DFT results

Crystal, System, Method, Remark, "Initial-state As 3d binding-energy shift from the perfect crystal (one atom 5.3 Å from the defect's centre, the higher in value of 2 sorts there) [eV]", Initial-state As 3d binding-energy shift from the perfect crystal (one atom 6.0 Å from the defect's centre) [eV]
zinc blende GaAs, "silicon–vacancy complex (SiAs–VAs), net charge 0 e", r2SCAN meta-GGA, such values missed their lab check; one k-point can split like atoms by about 0.3 eV, 0.21, -0.03